Compound & Functional & Remark & Result \\
\hline
a-As$_{27}$Te$_{29}$Se$_{17}$S$_{27}$ & r2SCAN+rVV10 & a learned potential made the glass & mean Born charge (As) 2.00 e; mean Born charge (S) -1.64 e; mean Born charge (Se) -1.22 e; mean Born charge (Te) 0.35 e \\
Sn15.6Ge9.4W6.2O68.8 glass & r2SCAN+rVV10 & a learned potential made the glass & mean Born charge (Ge) 3.53 e; mean Born charge (O) -1.88 e; mean Born charge (Sn) 4.12 e; mean Born charge (W) 5.10 e \\
amorphous Zn42Ge30W20In8 oxide & r2SCAN+rVV10 & a learned potential made the glass & mean Born charge (Ge) 3.44 e; mean Born charge (In) 3.39 e; mean Born charge (O) -1.89 e; mean Born charge (W) 5.06 e; mean Born charge (Zn) 2.27 e \\
In26.4Sn11.3O62.3 glass & r2SCAN+rVV10 & a learned potential made the glass & mean Born charge (In) 3.29 e; mean Born charge (O) -2.12 e; mean Born charge (Sn) 3.98 e \\
Hf20.8Zr11.1La1.7O66.4 glass & r2SCAN+rVV10 & a learned potential made the glass & mean Born charge (Hf) 5.03 e; mean Born charge (La) 4.36 e; mean Born charge (O) -2.54 e; mean Born charge (Zr) 5.15 e \\
Zr14.5Hf8.3Ti8.3Ta2O67 glass & r2SCAN+rVV10 & a learned potential made the glass & mean Born charge (Hf) 5.16 e; mean Born charge (O) -2.56 e; mean Born charge (Ta) 6.05 e; mean Born charge (Ti) 4.87 e; mean Born charge (Zr) 5.29 e \\
amorphous Si72Ca28 oxide & r2SCAN+rVV10 & a learned potential made the glass & mean Born charge (Ca) 2.34 e; mean Born charge (O) -1.70 e; mean Born charge (Si) 3.14 e \\
amorphous Si35In12Te53 & r2SCAN+rVV10 & a learned potential made the glass & mean Born charge (In) 2.48 e; mean Born charge (Si) 1.15 e; mean Born charge (Te) -1.31 e \\
amorphous Sn64Zn25Ge11 oxide & r2SCAN+rVV10 & a learned potential made the glass & mean Born charge (Ge) 3.61 e; mean Born charge (O) -2.04 e; mean Born charge (Sn) 4.08 e; mean Born charge (Zn) 2.23 e \\
In25.5Zn12.5Sn3.8O58.2 glass & r2SCAN+rVV10 & a learned potential made the glass & mean Born charge (In) 3.26 e; mean Born charge (O) -2.14 e; mean Born charge (Sn) 3.99 e; mean Born charge (Zn) 2.18 e \\
amorphous Ta55Ba19Ge15Si11 oxide & r2SCAN+rVV10 & a learned potential made the glass & mean Born charge (Ba) 2.83 e; mean Born charge (Ge) 3.70 e; mean Born charge (O) -2.17 e; mean Born charge (Si) 3.64 e; mean Born charge (Ta) 5.54 e \\
In28.6W7.1O64.3 glass & r2SCAN+rVV10 & a learned potential made the glass & mean Born charge (In) 3.38 e; mean Born charge (O) -2.12 e; mean Born charge (W) 5.55 e \\
Si–Ca–B–Y–O–N glass (22.3 at.% Si, 9.7 at.% Ca, 6.7 at.% B, 3.4 at.% Y, 35.4 at.% O and 22.6 at.% N) & r2SCAN+rVV10 & a learned potential made the glass & mean Born charge (B) 1.93 e; mean Born charge (Ca) 2.43 e; mean Born charge (N) -2.21 e; mean Born charge (O) -1.94 e; mean Born charge (Si) 3.13 e; mean Born charge (Y) 3.60 e \\
La22Al12Sr7.5O58.5 glass & r2SCAN+rVV10 & a learned potential made the glass & mean Born charge (Al) 2.58 e; mean Born charge (La) 3.95 e; mean Born charge (O) -2.33 e; mean Born charge (Sr) 2.48 e \\
amorphous Ga78Sn22 oxide & r2SCAN+rVV10 & a learned potential made the glass & mean Born charge (Ga) 3.01 e; mean Born charge (O) -2.00 e; mean Born charge (Sn) 4.01 e \\
Si–B–O–N glass (32.9 at.% Si, 3.7 at.% B, 47.6 at.% O and 15.9 at.% N) & r2SCAN+rVV10 & a learned potential made the glass & mean Born charge (B) 1.95 e; mean Born charge (N) -1.96 e; mean Born charge (O) -1.69 e; mean Born charge (Si) 3.17 e \\